{"formula": "beta-Ga₂O₃", "case": "Cd atom occupying a Ga lattice site (CdGa), charge -1, on the Ga site with 6 O at 1.94 to 2.07 Å, atom: Ga with 6 O at 1.90 to 2.08 Å, 3.1 Å from the defect", "xc": "r2SCAN ΔSCF", "remark": "such values missed their lab check, which had only other elements", "Ga 2p core-level shift relative to the same site in the perfect crystal [eV]": -0.51, "ΔE_B(Ga 2p) relative to the perfect-crystal Ga site average [eV]": -0.56, "initial-state term of ΔE_B(Ga 2p) (defective minus perfect crystal, same site) [eV]": -0.51, "screening contribution to the Ga 2p binding-energy shift with respect to the corresponding site in the pristine crystal [eV]": 0.00}
{"formula": "hydroxylated α-Al2O3(0001), with 15.3 bridging OH per nm²", "case": "Si atom (bonded to 2 H and 2 I, and to O of the surface) of intact adsorbed SiH2I2, coverage 0.73 per nm²", "xc": "HSE06 ΔSCF on r2SCAN+rVV10 geometries", "remark": "its lab check passed, but had no case like this", "Si 2p3/2 XPS peak position on a binding-energy scale zeroed at the adsorbate-free surface's vacuum level and calibrated with one measured line [eV]": 106.00}
{"formula": "tetragonal (P42/nmc) phase of HfO₂ doped with Mg on 9.38% of cation sites, with 4.69% of the O sites vacant for charge compensation", "case": "σ = 0, single SQS configuration, Hf₂₉Mg₃O₆₁", "xc": "HSE06 on r2SCAN+rVV10 geometries", "remark": "not checked against measurements; the tetragonal cell is distorted, and is tetragonal only on average; nearer to cubic than to tetragonal", "calculated band-gap energy (counting any defect levels) [eV]": 6.00}
{"formula": "Mo(O)H + H⁺ + 2e⁻ channel in the electron ionization of gas-phase Mo(O)H₂", "xc": "r2SCAN-D4//ωB97X-D3(BJ)", "remark": "not checked against measurements", "thermodynamic threshold (T = 0 K) [eV]": 16.50}
{"formula": "the reaction CHCHC* → CCHC* + H* on Ru(0001)", "xc": "r2SCAN+rVV10//rev-vdW-DF2", "remark": "not checked against measurements", "Δ_rE for separately adsorbed species [eV]": 0.06}
{"formula": "a-SiO₂ with OH coverage of 4.1 nm⁻²", "case": "N atom (in C6H6N; bonded to H and C, and to Si of the surface) of the adsorbed product of the step OH* + aniline → NHPh* + H2O, adsorbed at a surface density of 0.69 × 10¹⁴ per cm²", "xc": "PBEsol ΔSCF on r2SCAN+rVV10 geometries", "remark": "its lab check passed, but had no case like this; one small patch, and a learned potential made the glass; the surface is metastable, as it has a lower form; the product may have lower forms", "N 1s XPS peak position on a binding-energy scale zeroed at the adsorbate-free surface's vacuum level and calibrated with one measured line [eV]": 404.62}
{"formula": "the aqueous reaction CH3C(O)OOH + H8OSi4 (SMILES O[SiH]1[SiH2][SiH2][SiH2]1) → CH3COOH + H8O2Si4 (SMILES O[SiH]1O[SiH2][SiH2][SiH2]1)", "case": "undissociated molecules at 1 mol/L in pure water, no explicit solvent", "xc": "LC-ωPBE-D3(BJ)/SMD//B3LYP-D4", "remark": "checked against only a few measurements", "G(products) − G(reactants) at 25 °C [kJ/mol]": -547.5}
{"formula": "RuAl(110) (clean surface)", "case": "surface Ru atom (bonded to H, 6 Al and 4 Ru; 0.1 Å above the adsorbate-free surface's top heavy atom) beside intact adsorbed Pt(MeCp)Me3, adsorbed at a surface density of 1.00 × 10¹⁴ per cm²", "xc": "PBEsol ΔSCF on r2SCAN+rVV10 geometries", "remark": "its lab check passed, but had no case like this; partly dissociated, with a bond stretched by over 18%; its calibration, in a metal, may not carry over; at best metastable, as a reacted form is lower", "Ru 3d5/2 binding energy (referenced to the Fermi level, calibrated to one measured line) [eV]": 278.56}
{"formula": "layer of SiH₃ adsorbed on the silicon-terminated (021) face of C49-TiSi₂ (indexed with a < c < b)", "case": "surface cell area 1.36 nm²", "xc": "rev-vdW-DF2", "φ (coverage 0.7 nm⁻²) [eV]": 4.73, "Bader net charge per adsorbed species (mean) at 0.7/nm² [e]": -0.12, "φ (coverage 3.7 nm⁻²) [eV]": 4.45, "Bader net charge per adsorbed species (mean) at 3.7/nm² [e]": -0.09, "φ (coverage 5.2 nm⁻²) [eV]": 4.55, "Bader net charge per adsorbed species (mean) at 5.2/nm² [e]": -0.06}
{"formula": "gaseous TaCl4(NEtMe)", "case": "name: tetrachloro(ethylmethylamido)tantalum", "xc": "ωB97X-D3(BJ)", "zero-point energy [eV]": 3.183}
{"formula": "V + Ta system (two neutral atoms in free space)", "case": "lowest-energy electronic solution found, vs. two non-interacting atoms", "xc": "scalar-relativistic ωB97M-V", "remark": "not checked against measurements", "pair interaction energy at an interatomic distance of 0.3 Å [eV]": 9354.7, "pair interaction energy at an interatomic distance of 0.35 Å [eV]": 6228.1, "pair interaction energy at an interatomic distance of 0.4 Å [eV]": 4237.1, "pair interaction energy at an interatomic distance of 0.45 Å [eV]": 2945.2, "pair interaction energy at an interatomic distance of 0.5 Å [eV]": 2100.6, "pair interaction energy at an interatomic distance of 0.6 Å [eV]": 1137.8}
{"formula": "fifth transition state in the aqueous oxidation of the Ge-H bond of GeF3-H by HO2⁻", "case": "3 further explicit waters, etchant at 1 mol/L, multistep oxidation; at this point: H-O forms, Ge-H breaks and O-O breaks", "xc": "B3LYP-D4/C-PCM", "length of the Ge–H bond to the leaving group [angstrom]": 1.625, "abs(ν_imag) [cm⁻¹]": 755}
{"formula": "gaseous TaH2F2⁺", "case": "singlet, cation of: difluorodihydridotantalum", "xc": "ωB97X-D3(BJ)", "q_Hirshfeld(Ta) [e]": 1.24, "Hirshfeld charge per H atom [e]": -0.03, "Hirshfeld charge per F atom [e]": -0.09}
{"formula": "amorphous InGaZnO_x (In/Ga/Zn molar ratio 2/1/1)", "case": "Ga atom (bonded to 4 O; 2.81 Å from the defect) at an O vacancy (charge 0; the missing O was bonded to 1 In and 2 Ga; nearest metals In at 1.5 Å, Ga at 1.7 Å, Ga at 2.8 Å, Zn at 3.2 Å and Zn at 3.3 Å)", "xc": "HSE06 on r2SCAN geometries", "remark": "such values missed their lab check; a learned potential made the glass; the sign means little, as η is near 1", "NQCC C_Q for Ga-71 [MHz]": -14.3}
{"formula": "*CNH → *NH + *C on RhSi(011) (MnP type, Si-terminated, cell axes b < a < c)", "xc": "harmonic transition-state theory on rev-vdW-DF2", "remark": "this method missed its lab check on barriers; the barrier may be too low, as DFT didn't follow the whole path", "200 °C forward rate constant, log10(k/s⁻¹)": -11.4, "300 °C forward rate constant, log10(k/s⁻¹)": -7.1, "400 °C forward rate constant, log10(k/s⁻¹)": -4.0, "300 °C reverse rate constant per site at unit coverages, log10(k/s⁻¹)": 4.2}
{"formula": "pyrite-type PtBi₂", "xc": "r2SCAN meta-GGA", "remark": "without dispersion, so weakly bound layers or chains may lie too far apart", "cell length a [angstrom]": 6.769, "expt.": "a = 6.68 Å (pyrite type)"}
{"formula": "gas-phase reaction Ni(CH2CHCH2)2 → NiH(CH2CHCH2) + CH2CCH2", "xc": "r2SCAN-D4//PBE0-D3(BJ)", "remark": "not checked against measurements", "reaction enthalpy at 298 K [kJ/mol]": 316.9}
{"formula": "B2 YIn", "case": "structure optimized with r2SCAN", "xc": "HSE06 + Boltzmann transport with a constant mean free path", "remark": "the same calculation in r2SCAN missed its lab check", "apparent carrier concentration from the magnitude of the mean Hall coefficient at 295 K [×10²² cm⁻³]": 1.05, "μ_H/λ at 295 K (mean free path λ in nm) [cm² V⁻¹ s⁻¹]": 2.79}
{"formula": "InP (indium phosphide)", "case": "Si atom occupying a P lattice site (SiP)", "xc": "HSE06 hybrid DFT", "remark": "not checked against measurements", "ε(-/0) − E_v [eV]": 0.30, "E_c − ε(-/0) [eV]": 1.11, "expt.": "InP (F-43m): defect level above the valence band = 0.03 eV (for Si, acceptor), defect level above the valence band = 31 meV (for Si, acceptor, approximate, deduced from luminescence)"}
{"formula": "trifluoroacetylacetone (enol) adsorbed on bare Rh(111)", "case": "associative (non-dissociative) adsorption at 1.01 nm⁻²", "xc": "rev-vdW-DF2", "remark": "the same calculation in r2SCAN+rVV10 missed its lab check", "binding energy to the surface (negative if bound) [eV]": -1.75}
{"formula": "dissociative electron attachment to gas-phase TaCl₄Br yielding TaCl₃Br⁻ + Cl", "xc": "B2GP-PLYP-D3(BJ)//ωB97X-D3(BJ)", "remark": "not checked against measurements; a ground state's spin is unsure", "thermodynamic threshold (T = 0 K) [eV]": 1.90}
{"formula": "non-crystalline InGaZnO₄ formed by cooling at 3 kelvin per picosecond", "case": "O atom (bonded to 1 Ga and 3 Zn; 3.68 Å from the defect) at an O vacancy holding two H (charge 0; as two H on metals; the missing O was bonded to 2 In and 1 Zn; nearest metals In at 2.0 Å, In at 2.1 Å, Zn at 2.2 Å, Ga at 2.9 Å and Zn at 3.3 Å)", "xc": "LAK on r2SCAN geometries", "remark": "such values missed their lab check; a learned potential made the glass; the sign means little, as η is near 1", "¹⁷O QCC (C_Q) [MHz]": 3.00}
{"formula": "Zr(NMe2)4 adsorbed on 4H-SiC(0001), with one OH on each top Si atom", "case": "associative (non-dissociative) adsorption at 1.02 nm⁻²", "xc": "r2SCAN+rVV10", "remark": "an idealized termination; at best metastable, as a reacted form is lower in r2SCAN+rVV10", "adsorption-induced deformation energy of the surface [eV]": 0.88, "deformation energy of the adsorbate [eV]": 0.78, "ΔE_int of the deformed adsorbate and slab [eV]": -2.62, "nonlocal correlation contribution to the adsorption energy (dispersion) [eV]": -0.91}
{"formula": "Na + Xe system (two neutral atoms in free space)", "case": "lowest-energy electronic solution found, vs. two non-interacting atoms", "xc": "scalar-relativistic CCSD(T)", "remark": "not checked against measurements", "pair interaction energy at an interatomic distance of 2 Å [eV]": 4.116, "pair interaction energy at an interatomic distance of 2.2 Å [eV]": 2.158, "pair interaction energy at an interatomic distance of 2.4 Å [eV]": 1.149, "pair interaction energy at an interatomic distance of 2.6 Å [eV]": 0.632, "pair interaction energy at an interatomic distance of 2.8 Å [eV]": 0.364, "pair interaction energy at an interatomic distance of 3 Å [eV]": 0.221}
{"formula": "amorphous InGaZnO_x (In/Ga/Zn molar ratio 4/2/3)", "case": "Ga atom (neighbours O at 1.84, 1.85 and 1.85 Å; nearest metal Zn at 3.01 Å; 1.9 Å from the defect) with the most spin in its sphere at an O vacancy (charge +1; the missing O was bonded to 1 In, 1 Ga and 2 Zn; nearest metals Ga at 1.9 Å, Zn at 2.2 Å, Zn at 2.2 Å, In at 2.9 Å and Ga at 3.2 Å)", "xc": "LAK on r2SCAN geometries", "remark": "not checked against measurements; a learned potential made the glass; the isotropic part lacks core polarization; this form is never the stable one in HSE06", "isotropic hyperfine parameter for ⁶⁹Ga [MHz]": 1301, "⁶⁹Ga principal hyperfine coupling (smallest in magnitude) [MHz]": 1236, "⁶⁹Ga hyperfine coupling A_yy (intermediate-magnitude principal value) [MHz]": 1238, "⁶⁹Ga hyperfine principal value (largest in magnitude) [MHz]": 1431}
{"formula": "gaseous NbO(OH)3", "case": "name: trihydroxooxoniobium", "xc": "ωB97M-V without VV10//ωB97X-D3(BJ)", "electric dipole moment [D]": 0.41}
{"formula": "the gas-phase reaction SnH3(NEtMe) → SnH3(NHMe) + C2H4", "xc": "r2SCAN-D4//PBE0-D3(BJ)", "remark": "not checked against measurements", "reaction enthalpy at 298 K [kJ/mol]": 83.1}
{"formula": "Ge", "case": "W substitutional (WGe), neutral defect with 2 unpaired electrons", "xc": "r2SCAN meta-GGA", "isotropic on-site force constant of W [eV/Å²]": 15.9}
{"formula": "H_i near the a-Al₂O₃/a-In₃GaZn₂O₈ interface", "case": "on the a-In₃GaZn₂O₈ side, 0.5 Å from interface 1, bonds: 1 O at charge +1, 1 In and 1 Zn at charge -1", "xc": "HSE06 hybrid DFT", "remark": "one site in one model; one charge is only metastable; its depth differs with its charge; this method missed its lab check", "E_t − E_v (+1/0), a-In₃GaZn₂O₈ [eV]": 5.13, "CTL (+1/0) depth below the a-In₃GaZn₂O₈ CBM [eV]": -2.86, "E_t − E_v (+1/0), a-Al₂O₃ [eV]": 4.96, "CTL (+1/0) depth below the a-Al₂O₃ CBM [eV]": 0.48, "E_t − E_v (+1/-1), a-In₃GaZn₂O₈ [eV]": 3.29, "CTL (+1/-1) depth below the a-In₃GaZn₂O₈ CBM [eV]": -1.02}
{"formula": "aqueous cleavage of the Si-O bond of Si-OH at a corner of the cage Si4O6, whose other corners bear H (a cluster model of SiO2) by HF2⁻", "case": "associative attack at 1 molar etchant, with 3 more water molecules included explicitly", "xc": "PBE0-D3(BJ)/SMD//B3LYP-D4", "remark": "this method missed its lab check", "Gibbs energy change ΔG for forming the prereaction complex from the separated reactants at 25 °C [kJ/mol]": 13.3, "ΔG‡(TS1) vs. separated reactants (Si–F formation + H transfer, 25 °C) [kJ/mol]": 39.5, "ΔG(INT1, adduct) at 25 °C relative to separated reactants [kJ/mol]": 8.3, "ΔG(separated reactants → TS2) for Si–O bond formation with transfer of H at 25 °C [kJ/mol]": 29.5, "G_rel of intermediate 2 (adduct, 25 °C, reference: reactants at infinite separation) [kJ/mol]": 13.5, "G_rel of the 3rd TS (Si–O bond scission with H transfer, T = 25 °C, zero at isolated reactants) [kJ/mol]": 29.7}
{"formula": "W(110) with a half-monolayer (2×1) array of O adatoms in 3-fold hollow positions", "case": "reaction Hf(NMe2)4 → Hf(NMe2)3* + NMe2* (dissociative adsorption), 1.13 nm² surface cell", "xc": "r2SCAN+rVV10", "remark": "not checked against measurements", "energy of the product relative to the separated reactants [eV]": -3.28, "energy of the product at the best site found, relative to the separated reactants [eV]": -3.62}
{"formula": "the reaction MoCl5(g) + 13/4 SiH2I2(g) → MoSi2(s) + 5/4 SiCl4(g) + 13/2 HI(g)", "xc": "RPBE//rev-vdW-DF2", "remark": "this method missed its lab check, putting depositions too far uphill", "reaction energy from total electronic energies [eV]": -0.36, "free energy change of the reaction at 200 °C, 1 bar of each gas [eV]": -2.34, "free energy change of the reaction at 300 °C, 1 bar of each gas [eV]": -2.69, "free energy change of the reaction at 400 °C, 1 bar of each gas [eV]": -3.04}